First-principles data

Crystal; Space group; Functional; Enthalpy of formation [eV per atom]; experiment
Ag1 Al3 Cu2 In1; Amm2, #38; PET-OMAD-S (machine-learned potential); 0.01; -
V4GaC2As; P-6m2; HSE06; -0.65; -
As1 Cu3 S4; Pc, #7; GGA-PBEsol; -0.18; As1 Cu3 S4 (enargite, Pmn21): formation enthalpy -179 kJ/mol (298.15 K)
NaTlBr2Cl2; Cm; r2SCAN+D3(BJ); -1.26; -
Al1 Cu4 La5; P4/mmm, #123; r2SCAN+SOC; -0.17; -
Ba1 Hg1 Si1 Sr1; F-43m, #216; PET-OMAD-S (machine-learned potential); -0.42; -
Ni2 Sb1 Sn1; P-6m2, #187; PET-OMat-S (machine-learned potential); -0.28; -
O8 Zr5; R-3m, #166; GGA-PBEsol; -3.07; -